When LuPaO4 (C2/m) is calculated with SCAN, the average volume per atom is 12.5 Å³ per atom.